Calculated properties

Compound & Case & Theory & Remark & Result \\
\hline
amorphous InGaZnO4 of low density (4.75 g/cm³) & Ga atom (neighbours O at 1.82, 1.84 and 1.84 Å; H at 1.62 Å; nearest metal Zn at 2.71 Å; 1.62 Å from the defect) at an O vacancy holding one H (charge 0; as H on metal; the missing O was bonded to 1 In, 1 Ga and 1 Zn; nearest metals In at 1.8 Å, Zn at 2.0 Å, Ga at 2.3 Å, In at 3.7 Å and Zn at 4.1 Å) & LAK on r²SCAN geometries & a learned potential made the glass; this form is never the stable one in HSE06 & s-like net spin within the atom's PAW radius 0.033 electrons; p-electron spin moment of the atom within its PAW sphere 0.051 electrons; on-site d spin population (PAW sphere) 0.006 electrons \\
HCl adsorbed on hydroxylated α-quartz SiO2(0001) with 9.7 geminal OH groups per nm² & undissociated, 0.70 molecules/nm² & r²SCAN+rVV10 & - & E_def(surface) 0.26 eV; adsorbate deformation energy 0.05 eV; interaction energy between the deformed adsorbate and the deformed surface -0.62 eV; nonlocal correlation contribution to the adsorption energy (dispersion) -0.09 eV; ΔE_ZPE on adsorption 0.06 eV; highest harmonic vibrational frequency of the adsorbate 2223 cm^-1 \\